{"formula": "NbW3S3Se5", "sg": "P3m1", "case": "(0001) biaxial strain, ε = +1%", "xc": "GFN1-xTB (tight binding)", "remark": "doubtful: it relaxed to a cell whose proportions differ from the given one's by over 8%", "volume [Å³ per atom]": 18.1}
{"formula": "KScBi2O6", "sg": "R3", "xc": "HSE06", "volume [Å³ per atom]": 15.0}